DFT results

interstitial O near the interface of amorphous Al2O3 on amorphous SiO2, 3.4 Å into the amorphous Al2O3 from interface 1, bonded to 1 O + 1 Si at charge +1, bonded to 2 Si at charge -2
functional: hybrid DFT (HSE06)
remark: one site in one model; its depth differs with its charge; this method missed its lab check
isotropic 17O hyperfine splitting constant of the atom bearing the most spin density, in the +1 charge state: -54.0 MHz

O interstitial near the amorphous HfO2/amorphous InGa3Zn2O8 interface, distance to interface 2 = 3.4 Å, in a-HfO2, local coordination 2 Hf + 1 O at q = +2, 3 Hf at q = -2
functional: hybrid DFT (HSE06)
remark: one site in one model; the defect moves or rebonds away from this site; its depth differs with its charge; this method missed its lab check
isotropic 17O hyperfine splitting constant of the atom bearing the most spin density, in the -1 charge state: -50.5 MHz

3 H added to a Ga vacancy near the interface of a-SiO2 deposited on a-InGaZnO4, d_int = 2.6 Å (in a-InGaZnO4, from interface #1)
functional: hybrid DFT (HSE06)
remark: one site in one model; the passivant doesn't stay bonded at the defect; this method missed its lab check
isotropic 17O hyperfine splitting constant of the atom bearing the most spin density, in the +5 charge state: -45.8 MHz